Computed values

Within r²SCAN, a Zn atom (bonded to 5 O; 3.81 Å from the defect) at an O vacancy (charge 0; the missing O was bonded to 2 In, 1 Ga and 1 Zn; nearest metals Ga at 1.4 Å, In at 2.0 Å, Zn at 2.5 Å, In at 2.7 Å and Zn at 3.2 Å) in InGaZnO₄ (amorphous) (remark: not checked against measurements; a learned potential made the glass; with the core hole its sign may differ) is found to have an initial-state chemical shift of the Zn 1s binding energy from its mean in the defect-free film of -0.13 eV and a Zn 1s BE shift (initial state only, same atom, defective minus pristine) of 0.01 eV.